According to DFT (PBEsol), ordered KAlSe1.5S0.5 (space group Pm) has a formation energy of -1.12 eV per atom.
According to LAK, W4Pd5Pt3 (space group C2) (remark: doubtful: it includes the strain energy of another functional's geometry) has a formation energy of -0.05 eV per atom.
According to PET-OMAD-S (machine-learned potential), ordered WGe0.5Sn1.5 (space group Cm) has a formation energy of 0.27 eV per atom.
According to MACE-MPA-0 (machine-learned potential), Ru2NiCuAl2 (space group P4mm) has a formation energy of -0.34 eV per atom.
At the DFT (PBEsol) level, Co2MnPd4Pt (space group Fmm2) shows a formation energy of -0.02 eV per atom.
When CTi (Fm-3m) is measured, the formation enthalpy is -185 kJ/mol (NaCl type, 298 K). At the MS-B86bl level, B1 CTi shows a formation energy of -0.91 eV per atom.
According to SevenNet-0 (machine-learned potential), Al5CoNi4 (space group P4/mmm) has a formation energy of -0.67 eV per atom.
At the DFT (PBEsol) level, ordered PbS0.25Se0.75 (space group Cmmm) shows a formation energy of -0.53 eV per atom.
According to OFR2, AsIn3PSb (space group P3m1) (remark: doubtful: it includes the strain energy of another functional's geometry) has a formation energy of -0.23 eV per atom.
According to DFT (PBEsol), Pt3Sb2Sn (space group Cmcm) has a formation energy of -0.48 eV per atom.
According to MACE-MPA-0 (machine-learned potential), Ir6NiRu (space group Cmmm) has a formation energy of 0.00 eV per atom.
At the DFT (PBEsol) level, Ag9Zn (space group Pmmm) shows a formation energy of -0.01 eV per atom.
At the DFT (r2SCAN) level, AgAu6In2 (space group C2/m) shows a formation energy of -0.12 eV per atom.
According to DFT (PBEsol), BaCuMnTe3 (space group P21/m) has a formation energy of -0.61 eV per atom.
At the PET-OMat-S (machine-learned potential) level, RuAuP (space group F-43m) shows a formation energy of 0.05 eV per atom.
According to MS2, CuGaO5Sc2 (space group P3m1) (remark: doubtful: it includes the strain energy of another functional's geometry) has a formation energy of -2.38 eV per atom.